Simulation summary

With r2SCAN meta-GGA, we obtain for P substituting for Si at the coincidence interface of tetragonal MoSi2(110) with Si-terminated 3C-SiC(111) (0.71 nm² of interface per solute atom, surface cell ratio 4:9, relative rotation 0.1°, residual SiC strain -2% / -2.3%) (remark: not checked against measurements; an idealized interface, with no sites tried inside the SiC) a minimum segregation energy over all sites, relative to a substitutional site in bulk MoSi2 (negative if bound) of -0.69 eV. Calculations on an O atom (bonded to Ru, and to 3 Ru of the surface; one of 2 alike) of intact adsorbed RuO4 on Ru(0001), with a quarter layer of O in hcp hollows (2×2) (coverage 0.99 per nm²) with RPBE ΔSCF on r2SCAN+rVV10 geometries (remark: not checked against measurements; partly dissociated, with a bond stretched by over 18%; at best metastable, as a reacted form is lower) yield an O 1s binding energy plus the adsorbate-free surface's work function minus the 1s binding energy of O bonded to Ru in gaseous RuO4 of -3.73 eV. Calculations on the initial uptake of RuO4 after the inhibitor N,N-dimethylaniline (100 Pa; a full layer wherever it stays) on bare Ru(0001) versus methylated amorphous SiO2 (a model of SiOCH), with 2.8 Si-CH3 and 1.4 OH per nm² (precursor at 10 Pa) with transition-state theory on optB88-vdW//r2SCAN+rVV10 (no better than guessing on published processes) (remark: r2SCAN+rVV10 missed its lab check on sticking probabilities; first steps on ideal surfaces, not a film's selectivity; one patch of a glass that a learned potential made; the slab may have a lower form; this approach missed its lab check on selectivity; uptake on Ru(0001) may be too high; uptake on SiOCH may be too low) yield a log10[uptake rate on Ru(0001) / uptake rate on SiOCH] at 150 °C of 12.0, a log10[uptake rate on Ru(0001) / uptake rate on SiOCH] at 250 °C of 10.5 and a log10[uptake rate on Ru(0001) / uptake rate on SiOCH] at 350 °C of 9.5. With RPBE ΔSCF on r2SCAN+rVV10 geometries, we obtain for a C atom (bonded to 3 H and S) of intact adsorbed MeSO3H on adsorbate-free Mo (110) facet (adsorbed at a surface density of 0.89 × 10¹⁴ per cm²) (remark: its lab check passed, but had no case like this; at best metastable, as a reacted form is lower; the hole is probably overscreened in this small cell; a charge-transfer final state, so the main line may lie higher) a C 1s binding energy (referenced to the Fermi level, calibrated to one measured line) of 287.09 eV. Calculations on HI adsorbed on Si-terminated hexagonal MoSi2(10-11) with RPBE//rev-vdW-DF2 (remark: the same calculation in rev-vdW-DF2 missed its lab check; some starts fell apart, so it may be short-lived) yield an adsorption energy E_ads (negative = bound) of 0.08 eV. Calculations on F atom loss from gaseous FeF(CO)3 to form Fe(CO)3 with B2GP-PLYP-D3(BJ)//ωB97X-D3(BJ) (remark: not checked against measurements; a ground state's spin is unsure; spin-contaminated) yield a bond cleavage energy at 0 K of 3.90 eV. With HSE06 hybrid DFT, we obtain for a C vacancy near the interface of SiO2 on the polar faces of 4H-SiC (1.3 Å into the 4H-SiC from interface 1, the Si face, (0001), of 4H-SiC against SiO2, at a site bonded to 4 Si) (remark: one site in one model; includes a wider rearrangement of the stack; this method missed its lab check) an effective U for charge state -1 of -0.16 eV. Calculations on the gas-phase reaction GeMe2(OH)2 → GeMe(OH)2 + Me with a collision-limit estimate on ωB97M-V//PBE0-D3(BJ) (remark: not checked against measurements) yield a log10 of an upper bound on the high-pressure rate constant in s⁻¹ at 200 °C of -18.1, a log10 of an upper bound on the high-pressure rate constant in s⁻¹ at 300 °C of -11.7 and a log10 of an upper bound on the high-pressure rate constant in s⁻¹ at 400 °C of -7.2. With DD-PBE0 on HSE06 geometries, we obtain for hafnium-site silicon in o-hafnium oxide [Pca21, no. 29] (charge +1, spin 1/2, about C1 symmetry, nucleus: Hf with 7 O at 2.01 to 2.48 Å, 2.48 Å from the atom with the most spin) (remark: the electron may be partly the host's own) a Voronoi spin population of the atom of -0.004 electrons. Calculations on the gas-phase dissociative ionization e⁻ + SnCl4(NHMe2) → SnCl3(NHMe2) + Cl⁺ + 2 e⁻ with r2SCAN-D4//ωB97X-D3(BJ) (remark: not checked against measurements) yield a thermodynamic threshold (T = 0 K) of 16.32 eV. Calculations on W substituting for one Ni atom at a depth of 1.6 Å in Ni/Si-terminated NiSi(010) (crystal axes b, a, c in order of increasing length) with rev-vdW-DF2 (remark: this method missed its lab check on pure metals) yield a W-for-Ni substitutional energy E_subst (reference states: pure solid W, pure ferromagnetic solid Ni) of 1.61 eV and an E_segr from a like site at 5.0 Å depth to this site (negative if exothermic) of -0.59 eV. Calculations on an F atom (bonded to Ti of the surface; one of 2 alike) of reacted NF3 (split into N (on Si and Ti), F (on Si) and 2 × F (on Ti)) on bare (001) surface of C54-TiSi2 (adsorbed at a surface density of 0.64 × 10¹⁴ per cm²) with r2SCAN on r2SCAN+rVV10 geometries (remark: the thin slab distorts; the surface is metastable, as it has a lower form; other products may be lower) yield a Bader charge on F in the ground state of -0.67 e, a QTAIM charge of F in the presence of the core hole, including the hole's charge of 0.00 e and a Bader electrons gained by the adsorbate upon core-hole creation (overestimates the charge transfer) of 0.38. Calculations on a Zn atom (bonded to 4 O; 3.41 Å from the defect) at an O vacancy (charge +2; the missing O was bonded to 3 In and 1 Zn; nearest metals Zn at 2.1 Å, In at 2.2 Å, In at 2.5 Å, In at 2.7 Å and Zn at 3.4 Å) in amorphous indium zinc oxide with an atomic In:Zn ratio of 1:1 with r2SCAN meta-GGA (remark: such values missed their lab check; a learned potential made the glass) yield an electric quadrupole interaction constant C_Q(⁶⁷Zn) of 15.0 MHz and an electric field gradient asymmetry parameter of 0.69. Calculations on SiH3Br(a) → SiH2Br(a) + H(a) on the W(110) facet with optB88-vdW//rev-vdW-DF2 (remark: the same calculation in rev-vdW-DF2 missed its lab check; it probably has a faster way to split) yield a forward activation barrier from the adsorbed reactant of 0.02 eV and an energy of the activated complex relative to the reactant in the gas phase of -2.54 eV. Calculations on the gas-phase reaction Zr(OMe)3(OiPr) → Zr(OH)(OMe)3 + propene with r2SCAN-D4//PBE0-D3(BJ) (remark: not checked against measurements) yield an enthalpy of activation, ΔH‡, at T = 298 K for one step of 244.0 kJ/mol. Calculations on the reaction GeH4(g) + Cl* → GeH3* + HCl(g) (exchange with a surface group; the two bonds swap partners) at a surface Ge atom next to Ge on Cl-terminated Si(001)-(2×1) (2.36 nm² surface cell) with r2SCAN+rVV10 yield a product-state bond length of the newly formed Ge–Ge bond of 2.43 Å.